Calculated properties

LaF3(0001), ligand transfer F* + TiCl4 → Cl* + TiFCl3, which hands Cl to a top La atom (originally bonded to 9 F; already with 1 Cl in place of as many F), surface unit cell of 1.33 nm²; r²SCAN+rVV10 (remark: other bonds change too); length of the new Cl-La bond in the product: 3.10 Å